HSE06 predicts that BaZn2Sb2 (11-20) (#164) (slab thickness = 6.8 Å) has a theoretical Eg of 1.02 eV.